Calculated properties

tetragonal InGaAl2Sb4 [No. 115] was studied in PBEsol+D3, where its directional harmonic mean hole mass ⟨1/mh*⟩⁻¹ equals 0.075 mₑ.